Computed values

crystal; space group; method; result
Co4Zr4Y5; I4/m; r²SCAN; "principal EFG component Vzz at the Zr site 4.37 ×10²¹ V/m²; quadrupole asymmetry parameter for zirconium 0.40; absolute value of eQV_zz/h at the zirconium nucleus 18.6 MHz; highest Zr NQR frequency 5.42 MHz; principal EFG component Vzz at the Co site -3.18 ×10²¹ V/m²; quadrupole asymmetry parameter for cobalt 0.08"
ZnCu3Ti; Cmcm; r²SCAN; "principal EFG component Vzz at the Ti site 0.58 ×10²¹ V/m²; quadrupole asymmetry parameter for titanium 0.30; absolute value of eQV_zz/h at the titanium nucleus 3.47 MHz; highest Ti NQR frequency 0.736 MHz; principal EFG component Vzz at the Zn site 1.06 ×10²¹ V/m²; quadrupole asymmetry parameter for zinc 0.35"
Y3Sb2As; I4/mmm; r²SCAN+rVV10; "principal EFG component Vzz at the Sb site 1.05 ×10²¹ V/m²; quadrupole asymmetry parameter for antimony 0.00; absolute value of eQV_zz/h at the antimony nucleus 13.8 MHz; highest Sb NQR frequency 4.15 MHz; principal EFG component Vzz at the As site -3.31 ×10²¹ V/m²; quadrupole asymmetry parameter for arsenic 0.00"
TaV2MoO6; R3; r²SCAN+U; "principal EFG component Vzz at the Ta site -3.86 ×10²¹ V/m²; quadrupole asymmetry parameter for tantalum 0.00; absolute value of eQV_zz/h at the tantalum nucleus 296 MHz; highest Ta NQR frequency 63.5 MHz; principal EFG component Vzz at the Mo site -1.61 ×10²¹ V/m²; quadrupole asymmetry parameter for molybdenum 0.00"
Cu2Ge3O8; C2/m; r²SCAN+U; "principal EFG component Vzz at the Cu site -23.5 ×10²¹ V/m²; quadrupole asymmetry parameter for copper 0.01; absolute value of eQV_zz/h at the copper nucleus 125 MHz; highest Cu NQR frequency 62.5 MHz"
Ca3Ni2Pd7; R-3m; r²SCAN; "principal EFG component Vzz at the Ni site 3.09 ×10²¹ V/m²; quadrupole asymmetry parameter for nickel 0.00; absolute value of eQV_zz/h at the nickel nucleus 12.1 MHz; highest Ni NQR frequency 6.05 MHz"
AlCrP; I4mm; r²SCAN; "principal EFG component Vzz at the Cr site -1.82 ×10²¹ V/m²; quadrupole asymmetry parameter for chromium 0.00; absolute value of eQV_zz/h at the chromium nucleus 6.59 MHz; highest Cr NQR frequency 3.29 MHz; principal EFG component Vzz at the Al site -2.18 ×10²¹ V/m²; quadrupole asymmetry parameter for aluminum 0.00"
Ra2LuIrO6; Fm-3m; r²SCAN; "principal EFG component Vzz at the Ra site 0.00 ×10²¹ V/m²; principal EFG component Vzz at the Lu site 0.00 ×10²¹ V/m²; principal EFG component Vzz at the Ir site 0.00 ×10²¹ V/m²; principal EFG component Vzz at the O site 8.03 ×10²¹ V/m²; quadrupole asymmetry parameter for oxygen 0.00; absolute value of eQV_zz/h at the oxygen nucleus 4.97 MHz"